Computed values

FeRh4Ti3 [C2/m, No. 12] was studied in r2SCAN, where its μ_Fe equals 3.09 Bohr magnetons.